First-principles data

- second transition state in the aqueous cleavage of the Si-Ge bond of SiH2-Ge on an edge of a ten-atom cage cut from silicon and capped with H, as on a (100) face, with Si elsewhere (a cluster model of SiGe) by water, 3 further explicit waters, in pure water, direct path with no adduct; at this point: 2 H transfers: B3LYP-D4/C-PCM Si(central)–Ge(leaving) bond length 4.205 Å, modulus of the imaginary frequency ωi 1525 cm^-1
- second transition state in the aqueous cleavage of the Si-Ge bond of Si(GeH3)2(OH)-GeH3 (a cluster model of SiGe) by F⁻ with NH4⁺, 3 further explicit waters, etchant at 1 mol/L, its parts already together, associative path; at this point: Si-Ge breaks: B3LYP-D4/C-PCM Si(central)–Ge(leaving) bond length 3.040 Å, modulus of the imaginary frequency ωi 41 cm^-1